Computed values

formula  space group  case  method  remark  result  measured
MgCdSn2O6  R3  biaxially strained by +1% in the (0001) plane  SevenNet-0+D3(BJ) (machine-learned potential)  -  atomic volume 12 A^3/atom  -
Co2Ni2CuPd  P3m1  -1% uniaxial strain along [0001]  EAM (force field)  -  atomic volume 12 A^3/atom  -
RuCu2  Fm-3m  -  r2SCAN+rVV10  doubtful  average DOS within approximately ±0.2 eV of the Fermi level 0.414 states/eV per atom; average Fermi velocity 2.761 10⁵ m/s; near-E_F spin polarization -47.11 %  -
CsYF4  R-3m  -  GGA-PBEsol  -  lowest optical phonon frequency at Γ (imaginary shown as negative) 59.46 cm^-1; mean high-frequency relative permittivity 2.421; n_∞ (orientational average) 1.556; birefringence Δn (n_e − n_o) 0.019  -
In2AlGaSb3As  Amm2  -  GGA-PBEsol  -  G_VRH 25.28 GPa; Hill Young's modulus E_H 64.86 GPa; Poisson's ratio (Hill) 0.283; empirical-model Hv 3.817 GPa; isotropic aggregate V_P 3.970 km/s; transverse elastic wave velocity in the polycrystal 2.183 km/s  -
Sn2HfSiO8  P2  at the lattice parameters of Sn2GeSiO8  WC  -  calculated band gap 3.1 eV  -
Al2NP  R3m  -  MACE-MPA-0+D3(BJ) (machine-learned potential)  -  lowest optical phonon frequency at Γ (imaginary shown as negative) 156.1 cm^-1  -
wurtzite BP  -  -  PET-OMat-S (machine-learned potential)  -  G_VRH 158.1 GPa; Hill Young's modulus E_H 355.0 GPa; C11 381.2 GPa; C12 59.65 GPa; C13 23.62 GPa; C33 435.2 GPa  BP (F-43m): shear modulus 136 GPa, Young's modulus 324 GPa